Compound; Symmetry; System; Method; Remark; Result
BaSnN2; No. 129; -; r2SCAN; -; theoretical energy band gap 0.34 eV
Ba2LaNbO6; No. 12; uniaxially strained by +1% along [010]; r2SCAN; -; "a-axis lattice constant 10.52 angstrom; unit-cell edge length b 6.153 angstrom; cell length c 6.146 angstrom; D_calc 6.154 g cm⁻³; average distance from each atom to its closest neighbor 2.180 angstrom; minimum distance from Nb to its nearest neighbors 2.002 angstrom"
ScAlN2; R-3m; at 5 GPa; mBJ; -; theoretical energy band gap 1.71 eV
BaMgIn3; I-4m2; +1% biaxial strain in the (001) plane, other dimensions held; r2SCAN; -; lowest q = 0 optical phonon frequency ν_opt (minus sign if imaginary) 46.02 cm⁻¹
Ru2Cu; No. 139; -; r2SCAN; -; "density of states within about 0.2 eV of the Fermi energy 0.708 states/eV per atom; average electron speed at the Fermi level 5.193 10⁵ m/s; isotropically averaged Drude plasma energy 6.532 eV; unscreened plasma energy in the basal plane 7.162 eV; c-axis Drude plasma frequency 5.042 eV; mean ρ0 × λ over crystal directions 6.853 10⁻¹⁶ Ω m²"
Ba2ZnO3; No. 71; -; HSE06; -; "D_calc 6.324 g cm⁻³; average distance from each atom to its closest neighbor 2.375 angstrom; a-axis lattice constant 3.468 angstrom; unit-cell edge length b 5.315 angstrom; cell length c 11.06 angstrom; ⟨dNN⟩ (Ba site, 6-fold coordination) 2.688 angstrom"
MgCu3B; No. 221; -; MACE-MPA-0 (machine-learned potential); -; formation energy 0.06 eV per atom
Ge3PbC4; Pm; -; r2SCAN; -; atomic volume 15.3 A^3/atom
ZnHfO3; No. 148; -; r2SCAN+D3(BJ)-ATM; -; highest phonon frequency at q = 0 for the cell used in the calculation 674.8 cm⁻¹
Ti2V3Mn; No. 166; -; MACE-MPA-0 (machine-learned potential); without LO-TO splitting; ω_max(Γ) 221 cm⁻¹
TaPdS2; No. 166; -; HSE06; -; "density of states within about 0.2 eV of the Fermi energy 0.253 states/eV per atom; average electron speed at the Fermi level 5.632 10⁵ m/s"
VP; No. 109; -; HSEsol; -; lowest q = 0 optical phonon frequency ν_opt (minus sign if imaginary) 246.6 cm⁻¹